Computed values

FeNiB2 in No. 38, -0.5% biaxial strain in the (001) plane
functional: DFT-PBEsol
cell length a: 2.975 Å
cell length b: 2.841 Å
cell parameter along the c axis: 7.300 Å
crystallographic density Dx: 7.328 g/cm^3
average nearest-neighbor distance: 1.953 Å
shortest Fe nearest-neighbour distance: 2.097 Å

WMoO6 in No. 11, -1% uniaxial strain along [001]
functional: rev-vdW-DF2
cell length a: 3.843 Å
cell length b: 3.741 Å
cell parameter along the c axis: 14.07 Å
crystallographic density Dx: 6.174 g/cm^3
average nearest-neighbor distance: 1.788 Å
shortest Mo nearest-neighbour distance: 1.683 Å